Calculated properties

Formula	Space group	Functional	Remark	Formation enthalpy [eV/atom]
La2GaNiO6	R-3	r2SCAN meta-GGA	-	-2.69
MgCu$_2$B$_2$	I4/mmm	DFT (PBEsol)	-	0.09
Cs$_2$HfCl$_6$	Fm-3m	SG4	-	-2.00
HfPbGe$_2$O$_8$	Cmmm	r2SCAN meta-GGA	-	-2.06
Rb$_2$ZrCl$_4$Br$_2$	I4/mmm	PET-MAD-S 1.6+D3(BJ) (machine-learned potential)	-	-2.26
InAl$_2$B$_2$As$_5$	R3m	r2SCAN+D3(BJ)-ATM+SOC	doubtful: it includes the strain energy of another functional's geometry	-0.07
WAlSe$_2$S$_2$	Cmmm	r2SCAN+SOC	-	-0.55
Ta$_2$VN$_3$	Amm2	HSE06 hybrid DFT	doubtful: it includes the strain energy of another functional's geometry	-1.24
Cd4ZnS4Te	I-4m2	PET-MAD-S 1.6 (machine-learned potential)	-	-0.78
Ga4N3P	Cm	PET-MAD-S 1.6 (machine-learned potential)	-	-0.41
TiNbN2	Pmm2	r2SCAN meta-GGA	-	-1.43
Pb2Sn2Se3Te	Cm	r2SCAN+rVV10	-	-0.50
Mo$_2$Sn$_2$PtS$_{10}$	P-3m1	DFT (PBEsol)	doubtful: it includes the strain energy of another functional's geometry	-0.45
V$_3$Se$_2$	I4/mmm	optB88-vdW	doubtful: it includes the strain energy of another functional's geometry	-0.52
In$_4$SOTe$_4$	Imm2	BEEF-vdW	doubtful: it includes the strain energy of another functional's geometry	-0.41
SrRh$_2$As$_2$	P3$_2$21	r2SCAN+rVV10	doubtful: it includes the strain energy of another functional's geometry	-0.88